DFT results

PBEsol on r²SCAN geometries predicts that vacancy-mediated molybdenum diffusion in W2C (ditungsten carbide) (P-31m) (on W's site, paired with a vacancy of W) (remark: not checked against measurements) has a solute–vacancy binding enthalpy at 0 K (positive when the pair is bound) of 0.07 eV.
RPBE on r²SCAN geometries predicts that vacancy-mediated copper diffusion in TiN (titanium nitride) (Fm-3m) (on N's site, paired with a vacancy of N) (remark: not checked against measurements) has a solute–vacancy binding enthalpy at 0 K (positive when the pair is bound) of 0.02 eV.
RPBE on r²SCAN geometries gives vacancy-mediated magnesium diffusion in RuAl (ruthenium aluminide) (Pm-3m) (on Ru's site, paired with a vacancy of Ru) (remark: not checked against measurements) a solute–vacancy binding enthalpy at 0 K (positive when the pair is bound) of 0.21 eV.
RPBE on r²SCAN geometries gives vacancy-mediated cobalt diffusion in tantalum aluminum carbide Ta2AlC (P6_3/mmc) (on Al's site, paired with a vacancy of Al) (remark: not checked against measurements) a solute–vacancy binding enthalpy at 0 K (positive when the pair is bound) of -0.08 eV.
DFT (r2SCAN) predicts that vacancy-mediated silver diffusion in TaC (tantalum carbide) (Fm-3m) (on C's site, paired with a vacancy of C) (remark: not checked against measurements) has a solute–vacancy binding enthalpy at 0 K (positive when the pair is bound) of 0.11 eV.
RPBE on r²SCAN geometries gives Ru migration by the vacancy mechanism in TiC (Fm-3m) (on Ti's site, paired with a vacancy of Ti) (remark: not checked against measurements) a solute–vacancy binding enthalpy at 0 K (positive when the pair is bound) of 0.69 eV.
DFT (r2SCAN) predicts that vacancy-mediated manganese diffusion in NiAl (nickel monoaluminide) (Pm-3m) (on Ni's site, paired with a vacancy of Ni) (remark: not checked against measurements) has a solute–vacancy binding enthalpy at 0 K (positive when the pair is bound) of 0.09 eV.
DFT (r2SCAN) predicts that vacancy-mediated tungsten diffusion in intermetallic RuTi (Pm-3m) (on Ti's site, paired with a vacancy of Ti) (remark: not checked against measurements) has a solute–vacancy binding enthalpy at 0 K (positive when the pair is bound) of 0.37 eV.
RPBE on r²SCAN geometries gives vacancy-mediated ruthenium diffusion in HfN (hafnium nitride) (Fm-3m) (on N's site, paired with a vacancy of N) (remark: not checked against measurements) a solute–vacancy binding enthalpy at 0 K (positive when the pair is bound) of 0.03 eV.
PBEsol on r²SCAN geometries predicts that vacancy-mediated gold diffusion in CuAl2 (copper dialuminide) (I4/mcm) (on Al's site, paired with a vacancy of Al) (remark: not checked against measurements) has a solute–vacancy binding enthalpy at 0 K (positive when the pair is bound) of 0.18 eV.
RPBE on r²SCAN geometries predicts that vacancy-mediated magnesium diffusion in TaSi2 (tantalum disilicide) (P6_222) (on Si's site, paired with a vacancy of Si) (remark: not checked against measurements) has a solute–vacancy binding enthalpy at 0 K (positive when the pair is bound) of 0.07 eV.
PBEsol on r²SCAN geometries predicts that vacancy-mediated cobalt diffusion in titanium aluminum nitride Ti2AlN (P6_3/mmc) (on Al's site, paired with a vacancy of Al) (remark: not checked against measurements) has a solute–vacancy binding enthalpy at 0 K (positive when the pair is bound) of -0.05 eV.
RPBE on r²SCAN geometries gives vacancy-mediated nickel diffusion in Mo2N (dimolybdenum nitride) (I4_1/amd) (on Mo's site, paired with a vacancy of Mo) (remark: not checked against measurements; the host's order may not be its lowest; the perfect host can distort, which makes this less sure; the ideal crystal is unstable in this method; may not be converged with the cell's size) a solute–vacancy binding enthalpy at 0 K (positive when the pair is bound) of -0.18 eV.
optB86b-vdW on r²SCAN geometries predicts that vacancy-mediated copper diffusion in MoN (molybdenum mononitride) (Pnma) (on Mo's site, paired with a vacancy of Mo, axes b < c < a) (remark: not checked against measurements; the perfect host can distort, which makes this less sure; a structure wasn't relaxed in its final electronic state) has a solute–vacancy binding enthalpy at 0 K (positive when the pair is bound) of 0.23 eV.
optB86b-vdW on r²SCAN geometries gives vacancy-mediated silicon diffusion in Ta2C (tantalum hemicarbide) (P-3m1) (on Ta's site, paired with a vacancy of Ta) (remark: not checked against measurements) a solute–vacancy binding enthalpy at 0 K (positive when the pair is bound) of 0.98 eV.
RPBE on r²SCAN geometries gives Ni migration by the vacancy mechanism in TaN (P-6m2) (on Ta's site, paired with a vacancy of Ta) (remark: not checked against measurements) a solute–vacancy binding enthalpy at 0 K (positive when the pair is bound) of 0.46 eV.